We ran HSE06 on Li2CdI4 (P-42m) and found that its calculated band gap is 3.64 eV.

We ran HSE06 on HfNb3Ta4Ge4 (Amm2) (remark: doubtful: the cell and its end members may not have kept one structure) and found that its energy of mixing from HfTaGe and NbTaGe in the I4/mmm structure is -7.629 meV/atom.

When GaAl2P2Sb (Imm2) is calculated with PBEsol (remark: doubtful), the mean electronic relative permittivity is 11.12 and the long-wavelength refractive index (mean over directions) is 3.336.

We ran B1WC on Cd2Zn2S3Se (R3m) and found that its calculated smallest direct gap is 2.098 eV.

When WRu3C4 (R3m) is calculated with optB88-vdW, the density of states within about 0.2 eV of the Fermi level is 0.503 states/eV per atom.

When Nb5Ru (P4/mmm) is calculated with LDA+SOC, the calculated band gap is 0.00 eV.

When Ge2Si (Imm2) (ε_[001] = -4.5%, uniaxial) is calculated with TM, the energy relative to the unstrained cell is 12.96 meV/atom and the uniaxial stress, positive in tension is -4.019 GPa.

We ran evGW0@r2SCAN on Sr2Ca2Bi2S (I4/mmm) (ε_[001] = -1.5%, uniaxial) and found that its calculated smallest direct gap is 1.419 eV.

We ran PBEsol on NbNi2 (Immm) (+2.4% biaxial strain in the (001) plane) and found that its volume is 13.0 Å³ per atom.

When 2H-vanadium diselenide (P63/mmc) is calculated with HSE06, the calculated band gap is 0.64 eV.

We ran PET-OMat-S (machine-learned potential) on SrCa3Au4P4 (C2/m) and found that its transverse speed of sound in a polycrystal is 2.141 km/s and its elastic Debye temperature is 254.7 K.

We ran PBEsol on TlHI2 (I4/mcm) and found that its volume is 31.5 Å³ per atom.

We ran PBEsol on CdSn2As2 (R-3m) ([11-20]–[1-100] shear strain: +3%) (remark: without LO-TO splitting) and found that its highest zone-center phonon is 178 cm⁻¹.

When Nowotny–Juza LiCdP is calculated with LDA, the volume is 17.7 Å³ per atom.

We ran PET-MAD-S 1.6 (machine-learned potential) on W2TiSi2C5 (R3m) and found that its bulk modulus is 207 GPa.

When palladium cobaltate delafossite is calculated with r2SCAN+rVV10, the formation energy is -1.12 eV per atom.